First-principles data

GaAlWO6 in P-421m, no. 113
functional: DFT (LDA)
calculated band gap: 1.21 eV